First-principles data

Calculations on the Va_Si–P_Si complex in 3C-SiC (3C polytype, charge -1, spin 1, about Cs symmetry, nucleus: Si with 4 C at 1.82 to 1.91 Å, 1.82 Å from the atom with the most spin, mean of 2 alike) with r²SCAN on HSE06 geometries yield an atomic spin population (Voronoi partitioning) of 0.001 electrons.

Calculations on a Ga atom (bonded to 6 O at 1.95 to 2.08 Å) in a-InGaO (In:Ga = 1:5) (defect-free, quenched sample 7) with LAK on r²SCAN geometries (remark: such values missed their lab check; a learned potential made the glass) yield a ⁷¹Ga quadrupolar coupling constant C_Q of 14.9 MHz.

With r²SCAN on HSE06 geometries, we obtain for Au on Al's site in α-Al2O3 [R-3c] (charge -1, spin 1/2, about C1 symmetry, nucleus: Au with 6 O at 2.05 to 2.42 Å, part of the defect and with the most spin) an atomic spin population (Voronoi partitioning) of 0.540 electrons.

Calculations on a gain peak (mostly the O-H stretch of OH bonded to Hf) in the infrared difference spectrum (after less before, reacting groups only, field normal to the surface, 20 cm-1 line width) of the step O-Hf(OMe)3* + H2O → O-Hf(OH)(OMe)2* + MeOH (earlier: Hf(OMe)4 monomer binds at O-H and loses OMe as MeOH) on SiO2(101) (α-cristobalite, 4.9 single silanols/nm²) (1.6 nm² cell) with r²SCAN+rVV10 (remark: not checked against measurements; the product may have lower forms) yield an IR band strength gained per cell, quoted for a single line with the same peak height of 14 km/mol.

Calculations on a Ga atom (bonded to 4 O; 3.85 Å from the defect) at an O vacancy holding two H (charge +2; as one H on metal and a hydroxyl; the missing O was bonded to 2 Ga and 1 Zn; nearest metals Ga at 1.8 Å, Ga at 2.1 Å, Zn at 2.5 Å, Ga at 2.9 Å and Ga at 3.1 Å) in a-GaZnO (Ga:Zn = 5:1) with r2SCAN meta-GGA (remark: such values missed their lab check; a learned potential made the glass) yield a ⁷¹Ga quadrupolar coupling constant C_Q of 32.5 MHz and a η (EFG) of 0.61.

With LAK ΔSCF on r²SCAN geometries, we obtain for an In atom (with a share of the trapped electrons; neighbours O at 2.11, 2.12, 2.24 and 2.24 Å; nearest metal Ga at 2.64 Å; 1.62 Å from the defect) at an O vacancy (charge 0; the missing O was bonded to 2 In and 1 Ga; nearest metals In at 1.6 Å, Ga at 1.8 Å, In at 2.7 Å, Ga at 3.0 Å and Ga at 3.3 Å) in a-InGaO (In:Ga = 1:2) (remark: not checked against measurements; a learned potential made the glass) an In 3d core-level binding energy shift relative to the In average in the defect-free film of -0.41 eV.

With PBEsol on HSE06 geometries, we obtain for the Fe_Ga–Al_Ga complex in beta-Ga2O3 [C2/m] (charge +1, spin 2, on the Ga site with 6 O at a mean 2.00 Å and the Ga site with 6 O at a mean 2.00 Å, about C1 symmetry, nucleus: O with 1 Fe at 1.86 Å and 2 Ga at 1.88 to 1.89 Å, 1.86 Å from the atom with the most spin) (remark: the ground state is unsure) an isotropic ¹⁷O HFCC of -5.12 MHz, an A_dip(¹⁷O) (A∥ = A_iso + 2A_dip) of -3.91 MHz, a ¹⁷O quadrupole coupling constant of 5.79 MHz and an atomic spin population (Voronoi partitioning) of 0.107 electrons.

Calculations on polar orthorhombic (space group No. 29) HfO2 with Mg on 3.12% of cation sites, compensating V_O on 1.56% and uncompensated V_O on 3.12% of O sites (stress-free, one quasi-random Hf31MgO61 cell) with r²SCAN+rVV10 (remark: not checked against measurements) yield a mean strain-clamped static permittivity, electronic plus ionic of 21.0, an average ion-clamped dielectric constant ε_∞ of 4.99, a κ along the long axis a (static, fixed strain) of 18.6, a strain-clamped static dielectric constant ε_bb of 22.2 and a clamped static relative permittivity along the polar axis c of 22.1.

Calculations on an intermediate of the gas-phase ligand exchange Rh(EtCp)(cod) + AlH3 → RhH(cod) + AlH2(EtCp) (singlet, with both the old and the new bonds; cod: 1,5-cyclooctadiene) with ωB97X-D3(BJ) yield an entropy relative to the separated reactants at 298 K and 1 bar of -147.9 J/(mol K), a Rh–Al distance for the extra bond between the two reactants of 2.61 Å, a MBO of the extra Rh–Al bond between the two reactants of 0.41 and a sum of Hirshfeld atomic charges Σq over the fragment from reactant 1 of 0.20 e.

Calculations on the Ge–H bond of Ge(GeH3)3–H, a germanium cluster model, cleaved by HF2⁻ with NH4⁺ in water (3 further explicit waters, etchant at 1 mol/L, its parts already together, direct path with no adduct) with ωB97M-V/SMD//B3LYP-D4 (remark: this method missed its lab check; ωB97M-V's barriers for Ge and SiGe are far above those from measured etch rates) yield a gas-phase electronic contribution to the activation free energy at 25 °C of 114.5 kJ mol⁻¹, a solvation contribution to the Gibbs free energy of activation (implicit solvent, 25 °C) of -31.5 kJ mol⁻¹, a ZPE contribution to ΔG‡ at 25 °C of -1.9 kJ mol⁻¹, a ΔH‡_thermal (25 °C, excl. ZPE) of 3.9 kJ mol⁻¹ and a −TΔS‡ at 25 °C of 47.7 kJ mol⁻¹.

Calculations on the gas-phase ligand exchange Al(CH3CH(CH3)O)(CH3)2 + Ga(CH3)3 → Al(CH3)3 + Ga(CH3CH(CH3)O)(CH3)2 with PW6B95-D3(BJ)//ωB97X-D3(BJ) (remark: not checked against measurements) yield a ΔH of reaction at 298 K of 56.1 kJ mol⁻¹.

Calculations on Co on Zr's site in monoclinic ZrO2 [P21/c] (charge +2, spin 5/2, about C1 symmetry, nucleus: O with 1 Co at 1.92 Å and 3 Zr at 2.21 to 2.40 Å, 1.92 Å from the atom with the most spin) with HSE06 hybrid DFT (remark: a lower, rearranged state exists; the ground state is unsure) yield a l = 1 component of the spin population in the atom's PAW sphere of 0.046 electrons.

With HSE06 on r²SCAN geometries, we obtain for an O atom (bonded to 1 Ga and 2 Zn; 3.44 Å from the defect) at interstitial H (charge -1; as a hydroxyl; nearest metals Zn at 2.4 Å, Zn at 2.4 Å, In at 2.6 Å, In at 2.7 Å and Ga at 3.1 Å) in amorphous indium gallium zinc oxide with an atomic ratio of In:Ga:Zn = 5:1:6 (remark: such values missed their lab check; a learned potential made the glass; it may ionize in a larger cell; metals trap two of the electrons, and in HSE06 such forms are almost never as stable as charge +1) a ¹⁷O quadrupole coupling constant (C_Q) of 3.46 MHz.

With r2SCAN meta-GGA, we obtain for the 24 In atoms in a-InGaZnO4 (cooling rate 3 K/ps) (defect-free, quenched sample 6) (remark: not checked against measurements; a learned potential made the glass) an average initial-state In 1s binding energy shift of the 13 atoms coordinated by 5 O, relative to the average over all In atoms of 0.09 eV and an average initial-state In 1s binding energy shift of the 10 atoms coordinated by 6 O, relative to the average over all In atoms of -0.16 eV.

With HSE06//r²SCAN+rVV10, we obtain for the reaction OH(surface) + HF(g) → F(surface) + H2O(g) on Si(111) surface with every top-layer Si capped by one OH, after 7.8 OH per nm² are exchanged for F (1.15 nm² cell) (remark: r2SCAN+rVV10 missed its lab check on metals) a cumulative average reaction energy up to this coverage, starting from zero of -0.31 eV and an average ΔE of reaction over the coverage range from 5.2 per nm² to the present coverage of -0.28 eV.

With r²SCAN+rVV10, we obtain for restructured pre-fluorinated monoclinic HfO2(-111) carrying F, following adsorption of 0.8 HF molecules per nm² (1.31 nm² cell) (remark: a rebuilt layer, which a real surface needn't reach; from a provisional projection) a mean ICOHP for F-Hf pairs where the added F binds to 2 Hf of -3.37 eV and an avg. F-Hf bond order from ICOBI, added F on 2 Hf of 0.35.

Calculations on the band of the antisymmetric N-H stretch of hydrogen-bonded NH2 bonded to Si (one mode per cell) at the reacting site before the step N-H* + Hf(NMe2)4 → N-Hf(NMe2)3* + HNMe2 on a-Si3N4 with 4.3 NH2 sites/nm² and 4.3 NH sites/nm² (1.2 nm² cell) with DFT (PBEsol) (remark: not checked against measurements; one small patch, and a learned potential made the glass; rough, from few k-points) yield a total in-plane IR intensity per cell (both components added) of 97 km/mol.

Calculations on the reaction Ge-Se + NH3 → Ge-NH2 + H-Se of one molecule with one Ge-Se bond in amorphous-phase GeSe (at one 2.4 Å bond picked as typical, with the attacked Ge bonded to 2 Se and 2 Ge, and the leaving Se to 2 Ge at an angle of 96° to the bond) with transition-state theory on r²SCAN+rVV10 (remark: not checked against measurements; a learned potential made the glass; other bonds change too; the highest of 2 saddles; includes the molecule's move from another atom, where it may react more easily; rough, as the saddle's unstable mode wasn't resolved; the attacked bond doesn't fully break; no tunnelling or back reaction) yield a log10 of the attempt frequency in s⁻¹ at 25 °C, including the zero-point energy factor of 15.4, a log10(k/s⁻¹) at 400 °C, with the molecule already next to the bond of 0.3, a log10 of the attempt frequency in s⁻¹ at 400 °C, including the zero-point energy factor of 14.1, a log10(k/s⁻¹) at 900 °C, with the molecule already next to the bond of 5.9 and a log10 of the attempt frequency in s⁻¹ at 900 °C, including the zero-point energy factor of 13.8.

With BEEF-vdW on rescaled rev-vdW-DF2 geometries, we obtain for diffusion of subsurface F toward the Al-terminated θ-CuAl2(001) surface (1.4 F atoms/nm², from its most stable site up to 2.15 Å deep to that on the surface) (remark: not checked against measurements) an overall barrier height excluding zero-point energy of 0.63 eV.

Calculations on 1T-TiS2 monolayer, free-standing, with one top-side S point vacancy and one Nb atom (where it lands from above) with r²SCAN+rVV10 yield a Bader effective charge of Nb, positive for electron loss of 0.81 e, a m_Hirshfeld(Nb) of 1.16 Bohr magnetons, a total spin magnetic moment of 1 Bohr magnetons, a shortest niobium–sulfur distance of 2.36 Å and a shortest niobium–titanium distance of 2.78 Å.

Calculations on a Si atom (bonded to 4 O at 1.58 to 1.77 Å; 3.1 Å from the defect's centre; 5.5 Å into the amorphous SiO2 from the interface) at an O vacancy with added H (charge +3; 4.6 Å into the amorphous SiO2 from the interface) in a stack of amorphous InGaZnO4 with an amorphous SiO2 overlayer (model #2) with PBEsol ΔSCF on HSE06 geometries (remark: atoms' shifts narrowly missed their lab check; one small model of the interface; includes a wider rearrangement of the stack; atoms move off their sites; the passivant doesn't stay bonded at the defect; a final state kept from drawing electrons into an empty level; the frozen core made Si's shifts 12% too large in test molecules) yield a ΔBE(Si 2p) vs. the interior mean of defect-free amorphous SiO2 of 2.57 eV, an initial-state contribution to the Si 2p core-level shift relative to the mean line position inside defect-free amorphous SiO2 of 2.74 eV and a core-hole relaxation contribution to the Si 2p chemical shift vs. the defect-free a-SiO2 interior average of -0.17 eV.

Calculations on As on N's site next to interstitial Be in wurtzite GaN [P63mc] (charge +2, atom: Ga with 3 N at 1.89 to 2.02 Å, 1 As at 2.26 Å and 1 Be at 2.58 Å, 2.3 Å from the defect) with r2SCAN meta-GGA yield a ground-state partial charge on gallium from Bader analysis of 1.39 e and a shift in the QTAIM atomic charge of Ga from its value in the defect-free crystal of -0.22 e.

With HSE06 hybrid DFT, we obtain for O on N's site with added H near the interface of Al2O3 on Al0.25Ga0.75N(0001) (3.6 Å into the Al0.25Ga0.75N from interface 1, the Ga face, (0001), of Al0.25Ga0.75N against Al2O3) (remark: one site in one model; not checked against measurements) an E_b (>0 bound) vs. interstitial H at 5.0 Å in Al0.25Ga0.75N, E_F = E_VBM(Al0.25Ga0.75N) of -0.22 eV, an E_bind(H) w.r.t. H_i 5.0 Å into Al0.25Ga0.75N, positive if bound, E_F = E_midgap of Al0.25Ga0.75N of -0.22 eV and an E_b (positive = bound) vs. H_i at 5.0 Å depth in Al0.25Ga0.75N, E_F = E_CBM of Al0.25Ga0.75N of 1.02 eV.

Calculations on a Zn atom (bonded to 4 O; 3.00 Å from the defect) at an O vacancy holding two H (charge 0; as two H on metals; the missing O was bonded to 3 In and 1 Zn; nearest metals In at 1.7 Å, Zn at 2.3 Å, In at 2.4 Å, In at 2.7 Å and In at 3.6 Å) in amorphous In-Zn oxide (In:Zn = 1:3) with HSE06 on r²SCAN geometries (remark: such values missed their lab check; a learned potential made the glass) yield a QCC C_Q for Zn-67 of 21.5 MHz.

With optB86b-vdW on r²SCAN geometries, we obtain for the Au_Ta defect in TaB2 [P6/mmm] (remark: not checked against measurements) a solution energy of Au relative to bulk Au and bulk Ta of 5.01 eV.

With rev-vdW-DF2, we obtain for the SiH3N(C(CH3)(NCH3))(CH3)* → SiH2N(C(CH3)(NCH3))(CH3)* + H* step on ScSi(010) (Sc/Si termination, axes c < a < b) (remark: not checked against measurements) a ΔE_rxn (species adsorbed separately) of -0.17 eV.

With r²SCAN molecular dynamics, we obtain for the recoil ejection of Ru from the surface of Ru(0001), with a quarter layer of O in hcp hollows (2×2) (kick along the outward normal to the Ru atom, which has 10 Ru-Ru and 1 Ru-O bonds to the surface and lies 1.14 Å below the highest atom, 1.01 nm² cell at 0 K, one trajectory after a recoil of 9.66 eV) a restoring force on Ru at 127.47 fs of 1.06 eV/Å and a restoring force on Ru at 163.47 fs of 0.48 eV/Å.

Calculations on an O atom (bonded to 2 In and 1 Ga; 2.79 Å from the defect) at interstitial H (charge -1; as a hydroxyl; nearest metals Ga at 2.3 Å, Ga at 2.4 Å, In at 2.6 Å, In at 2.8 Å and Ga at 3.0 Å) in amorphous In-Ga oxide (In:Ga = 2:1) with HSE06 on r²SCAN geometries (remark: such values missed their lab check; a learned potential made the glass; it may ionize in a larger cell; metals trap two of the electrons, and in HSE06 such forms are almost never as stable as charge +1; includes a lasting rearrangement of the glass) yield a ¹⁷O quadrupole coupling constant (C_Q) of 5.69 MHz.

Calculations on polar orthorhombic (Pca21) Hf0.75Zr0.25O2 with Sr on 6.25% of the cation sites and compensating vacancies on 3.12% of the O sites (stress-free, one quasi-random Hf23Zr7Sr2O62 cell, uniform polarization reversal with the polar and spacer layers swapping roles) with r²SCAN+rVV10 (remark: the band's highest image may be no saddle) yield a volume per cation at the transition state of 34.05 Å3 and a calculated band gap (at the transition state) of 4.19 eV.

With r²SCAN+rVV10, we obtain for a shorted MIM capacitor with a wurtzite Al0.86Sc0.14N(0001) dielectric and Ir(111) electrodes (8 cation planes thick, ordered alloy with zigzag chains of the rarer cation, fcc Ir strained to fit the film, abrupt single-domain model, at the interface that the polarization points toward) (remark: not checked against measurements) a d_int (last cation plane of the film to first plane of the electrode) of 2.40 Å, an electrode rumpling (first atomic layer) of 0.20 Å, a net charge of the nearer electrode half by Bader partitioning, normalised to interface area of -5.93 e/nm², an average net Bader charge of the outermost N in the film of -2.28 e and a largest outward offset of the film's N from its terminal cation layer of -0.26 Å.

With rev-vdW-DF2, we obtain for atomic O adsorbed on Si-terminated NbSi2(10-12) precovered with 13.7 O per nm² (1.53 nm² cell) (remark: the surface itself rearranges; the layer rearranges into a higher form than its reference, and a lower one may exist; the layer has a lower arrangement that the search missed; may include a further rebuilding of the surface) a d_min(O–Si), adsorbate O to surface Si of 1.66 Å.

With unimolecular rate theory on CCSD(T)//PBE0-D3(BJ), we obtain for gaseous O3 (10 Pa in 100 Pa of N2) (remark: the same calculation in ωB97M-V missed its lab check on main-group rates; the program warned about an electronic state) a log10 of an upper bound on the total one-step unimolecular decomposition rate in s⁻¹ at 100 °C of -4.2, a log10 of an upper bound on the total one-step unimolecular decomposition rate in s⁻¹ at 200 °C of -1.6, a log10 of an upper bound on the total one-step unimolecular decomposition rate in s⁻¹ at 300 °C of 0.1, a log10 of an upper bound on the total one-step unimolecular decomposition rate in s⁻¹ at 400 °C of 1.3 and a T(k_tot,upper = 0.01 s⁻¹) for one-step unimolecular decomposition of 180 °C.